Computed values

TiPd5Si in P4/mmm, neutral Pd-on-Ti antisite, 28-atom cell, from the pure elements by DFT-r2SCAN -> defect formation energy 2.1 eV
Mn6N in C2/m, C_i^{0}, in the manganese-rich limit, using a cell of 28 atoms by DFT-HSE06 (remark: doubtful: it includes the strain energy of another functional's geometry) -> defect formation energy -0.5 eV
NiCu2Al4 in I4/mmm, Ni_Al^{0}, vs. pure elements, 28 atoms/cell by PET-OMat-S (machine-learned potential) -> defect formation energy 0.0 eV
InGa5Sb6 in P3m1, neutral Sb vacancy (site 1 of 6), 36-atom cell, from the pure elements by BLYP (remark: doubtful: it includes the strain energy of another functional's geometry) -> defect formation energy 1.6 eV
PtGeS2Se in C2/m, neutral S vacancy (2-fold site), 30-atom cell, from the pure elements by DFT (LDA) (remark: doubtful: it includes the strain energy of another functional's geometry) -> defect formation energy 2.1 eV
FrSbO3 in P-1, V_Sb^{0}, vs. pure elements, 30 atoms/cell by DFT-HSE06 -> defect formation energy 13.2 eV
In2Ga3As3Sb2 in I-4m2, neutral Ga vacancy (next to 4 Sb), 30-atom cell, from the pure elements by WC (remark: doubtful: it includes the strain energy of another functional's geometry) -> defect formation energy 2.2 eV
Ba2GeNAs in P21/m, neutral Ba vacancy (3-fold site), 40-atom cell, from the pure elements by DFT-HSE06 (remark: doubtful: it includes the strain energy of another functional's geometry) -> defect formation energy 3.9 eV
Pd3Ni3Ag2Sn4 in P2/m, neutral Ag vacancy (site 2 of 2), 24-atom cell, from the pure elements by DFT-PBEsol -> defect formation energy 0.4 eV
SrIrSi in P4/nmm, neutral H interstitial, 24-atom cell, from the pure elements by DFT-HSE06 (remark: doubtful: it includes the strain energy of another functional's geometry) -> defect formation energy -0.5 eV
TaW5 in C2/m, W_Ta^{0}, in the tantalum-rich limit, using a cell of 36 atoms by DFT-PBEsol -> defect formation energy 0.4 eV
VMo2NbS8 in Cm, H_i^{0}, vs. pure elements, 24 atoms/cell by BEEF-vdW (remark: doubtful: it includes the strain energy of another functional's geometry) -> defect formation energy 0.0 eV
Al2B5N7 in Cm, neutral N vacancy (site 1 of 4), 70-atom cell, from the pure elements by DFT-HSE06 (remark: doubtful: it includes the strain energy of another functional's geometry) -> defect formation energy 4.7 eV
KAgRuCl6 in P312, K_i^{0}, vs. pure elements, 27 atoms/cell by DFT-PBEsol -> defect formation energy -3.0 eV
Sc2HfIr2 in P-3m1, neutral Hf-on-Ir antisite, 45-atom cell, from the pure elements by N12 (remark: doubtful: it includes the strain energy of another functional's geometry) -> defect formation energy 3.9 eV
Ba2SrAu6 in P-31m, O_i^{0}, vs. pure elements, 27 atoms/cell by DFT-PBEsol -> defect formation energy -2.1 eV
MgZnS2 in I-42d, V_Zn^{0}, vs. pure elements, 32 atoms/cell by DFT-HSE06 (remark: doubtful: it includes the strain energy of another functional's geometry) -> defect formation energy 5.4 eV
Sc2Bi3SbTe9 in P1, Te_Sc^{0} (site 2 of 2), vs. pure elements, 30 atoms/cell by r²SCAN+D3(BJ) -> defect formation energy 4.3 eV
Y3O in P6322, neutral C interstitial, 24-atom cell, Y-rich by DFT-HSE06 (remark: doubtful: it includes the strain energy of another functional's geometry) -> defect formation energy -0.5 eV
Ti3Fe8Al in P3m1, V_Ti^{0} (next to 12 Fe and 4 Ti), vs. pure elements, 36 atoms/cell by DFT-r2SCAN (remark: doubtful) -> defect formation energy 4.1 eV
Nb5GaSn2 in C2/c, V_Nb^{0} (15-fold site), vs. pure elements, 32 atoms/cell by PET-OMat-S (machine-learned potential) -> defect formation energy 1.8 eV
Ru2RhAl3 in P-3m1, V_Ru^{0}, vs. pure elements, 36 atoms/cell by DFT-PBEsol -> defect formation energy 1.4 eV
Pb2SeTe in I41/amd, V_Se^{0}, vs. pure elements, 32 atoms/cell by DFT-HSE06 (remark: doubtful: it includes the strain energy of another functional's geometry) -> defect formation energy 2.6 eV
MgPrNi4 in F-43m, V_Mg^{0}, vs. pure elements, 24 atoms/cell by DFT-PBEsol -> defect formation energy 1.2 eV